Crystal & System & Functional & Rhodium–fluorine distance for the bond that the reaction cleaves [angstrom] & Mayer bond order (MBO) of the Rh–F bond cleaved during the reaction & Germanium–fluorine distance for the bond that the reaction forms [angstrom] & Germanium-fluorine bond order from Mayer analysis for the bond that the reaction forms \\
\hline
product complex (PC) for the abstraction RhF$_{6}$(g) + GeH$_{3}$(g) → RhF$_{5}$(g) + GeH$_{3}$F(g) & triplet state & ωB97X-D3(BJ) & 2.06 & 0.33 & 1.84 & 0.59 \\